First-principles data

[r2SCAN meta-GGA] Sc2BiSe (P-6m2), (10-12) surface: surface formation energy = 0.82 J m⁻²
[r2SCAN meta-GGA] (001) AgSc16Mo7O48 surface (No. 69): surface formation energy = 0.91 J m⁻²
[r2SCAN+rVV10] (10-2) BaCuBr3 surface (No. 14): surface formation energy = 0.31 J m⁻²
[r2SCAN+rVV10] (010) CrB-type scandium monosilicide surface (No. 63): surface formation energy = 1.39 J m⁻²